Simulation summary

α-quartz SiO$_{2}$(0001), fully dehydroxylated, Si–O–Si bridged, etch step (*O)3SiF + HCl(g) → (*O)2SiClF + *OH (HCl breaking the Si-O back bond; once the site has reacted with 1 HF), lateral cell size: 1.44 nm² by transition-state theory on HSE06-D3(BJ)//r²SCAN+rVV10 with a CCSD(T) cluster correction (remark: r2SCAN+rVV10 missed its lab check on barriers) -> log10 of the elementary-step rate per free surface site in s⁻¹ from the gas at p = 1 Torr and T = 25 °C -21.9, log10 of the elementary-step rate per free surface site in s⁻¹ from the gas at p = 1 Torr and T = 250 °C -11.6, log10 of the elementary-step rate per free surface site in s⁻¹ from the gas at p = 1 Torr and T = 600 °C -6.0, base-10 logarithm of the first-order rate constant in s⁻¹ for reaction of the adsorbed reactant at 25 °C -16.4, base-10 logarithm of the first-order rate constant in s⁻¹ for reaction of the adsorbed reactant at 250 °C -4.7